We ran DFT-PBEsol on the band of the C-C stretch of C bonded to two C and two Mo (mixed with the bend of CH bonded to two C and two Mo; C-C stretch of CH bonded to two C and Mo; one mode per cell) at the reacting site after the step C5H5* → C5H4* + H* (earlier: Cp is adsorbed alone) on Mo(110) (clean) (supercell cross-section 1.1 nm²) (remark: not checked against measurements; the product may have lower forms) and found that its IR intensity per cell from the dynamic dipole normal to the surface is 0.0 km/mol. When the band of the C-H stretch of CH3 bonded to two Si (the 3rd highest in wavenumber of 3 such; one mode per cell) at the reacting site after the step SiMe3(NMe2) → SiMe3* + NMe2* on bare β-Si3N4(0001) (1.5 nm² cell) is calculated with r2SCAN+rVV10 (remark: not checked against measurements; the product may have lower forms), the IR intensity per cell from the dynamic dipole normal to the surface is 24 km/mol. We ran DFT-PBEsol on the band of the rock of CH3 bonded to Si (the 3rd highest in wavenumber of 3 such; one mode per cell) at the reacting site after the step SiMe3(NMe2) → SiMe3* + NMe2* on bare monoclinic HfO2(-111) (1.3 nm² cell) (remark: not checked against measurements; the product may have lower forms; rough, from few k-points) and found that its absolute IR intensity A per cell (E ∥ surface, both directions summed) is 0.5 km/mol. We ran DFT-PBEsol on the band of the bend of CH bonded to two C and Ru (mixed with the C-C stretch of CH bonded to two C and Ru; the 2nd highest in wavenumber of 3 such; 3 modes per cell) at the reacting site before the step O-Ru(EtCp)* + N2H4 → O-Ru(NHNH2)* + EtCpH (earlier: Ru(EtCp)(dmpd) binds at O-H and loses dmpd as Hdmpd; dmpd = 2,4-dimethylpentadienyl) on α-cristobalite SiO2(101) with 4.9 single silanols per nm² (1.6 nm² cell) (remark: not checked against measurements; another conformer than in r2SCAN+rVV10) and found that its IR intensity per cell from the dynamic dipole normal to the surface is 82 km/mol. When the band of the bend of CH bonded to two C and O (mixed with the umbrella of CH3 bonded to C; 2 modes per cell) at the reacting site after the step O-AlMe(OiPr)* + H2O → O-Al(OH)(OiPr)* + CH4 (earlier: AlMe2(OiPr) monomer binds at O-H and loses Me as CH4) on amorphous InGaZnO4 with 6.9 OH per nm² (1.2 nm² cell) is calculated with DFT-PBEsol (remark: not checked against measurements; one small patch, and a learned potential made the glass; the product may have lower forms), the IR intensity per cell from the dynamic dipole normal to the surface is 0.5 km/mol. When the band of the C-C stretch of CH3 bonded to C (mixed with the skeletal bend at C bonded to two C and O; the 3rd highest in wavenumber of 3 such; 2 modes per cell) at the reacting site after the step Cu(acac)2 → Cu(acac)* + acac* on Ru(0001) (clean) (supercell cross-section 1.0 nm²) is calculated with r2SCAN+rVV10 (remark: not checked against measurements; the product may have lower forms), the IR intensity per cell from the dynamic dipole normal to the surface is 0.4 km/mol. We ran rev-vdW-DF2 on the band of the Hf-N stretch of NH bonded to Al and Hf (one mode per cell) at the reacting site after the step N-H* + N-Hf(NH2)3* → (N)2Hf(NH2)2* + NH3 (earlier: HfCl4 binds at N-H and loses Cl as HCl, then NH3 replaces the grafted group's Cl with NH2, releasing HCl (three times)) on AlN(101̄0) with NH₂ and H coadsorbed one per site on all first-layer Al and N atoms respectively (supercell cross-section 0.9 nm²) (remark: not checked against measurements; the product may have lower forms; less sure, as it couples to atoms that were held) and found that its IR intensity per cell from the dynamic dipole normal to the surface is 16 km/mol. When the band of the antisymmetric deformation of CH3 bonded to Si (mixed with the antisymmetric deformation of CH3 bonded to N; 7 modes per cell) at the reacting site after the step SiMe3(NMe2) → SiMe3* + NMe2* on clean monoclinic ZrO₂(1̄11) surface (supercell cross-section 1.3 nm²) is calculated with DFT-PBEsol (remark: not checked against measurements; the product may have lower forms), the IR intensity per cell from the dynamic dipole normal to the surface is 7.1 km/mol. When the band of the rock of NH2 bonded to two Rh (2 modes per cell) at the reacting site after the step N2H4 → NH2* + NH2* (N2H4 dissociates at its N-N bond) on Rh(111) (clean) (supercell cross-section 1.0 nm²) is calculated with rev-vdW-DF2 (remark: not checked against measurements; the product may have lower forms), the IR intensity per cell from the dynamic dipole normal to the surface is 0.0 km/mol. When the band of the Ir-F stretch of F bonded to Ir (one mode per cell) at the reacting site before the step F* + SiF3* → SiF4 (earlier: SiF4 dissociates at its bond to F) on bare Ir(111) (1.0 nm² cell) is calculated with r2SCAN+rVV10 (remark: not checked against measurements), the IR intensity per cell from the dynamic dipole normal to the surface is 18 km/mol. We ran r2SCAN+rVV10 on the band of the bend of GeH bonded to three Si (2 modes per cell) at the reacting site before the step Cl* + H* → HCl(g) (at two neighbouring top atoms (Ge-Cl and Ge-H)) on otherwise H-covered Si(111) (1.2 nm² cell) (remark: not checked against measurements) and found that its IR intensity per cell from the dynamic dipole normal to the surface is 0.0 km/mol. We ran r2SCAN+rVV10 on the band of the C-C stretch of CH bonded to two C (mixed with the bend of CH bonded to two C and Co; the 4th highest in wavenumber of 4 such; one mode per cell) at the reacting site after the step aniline → NHPh* + H* (aniline dissociates at a bond to H) on Co(0001) (clean) (supercell cross-section 0.8 nm²) (remark: not checked against measurements; the product may have lower forms) and found that its IR intensity per cell from the dynamic dipole normal to the surface is 1.3 km/mol.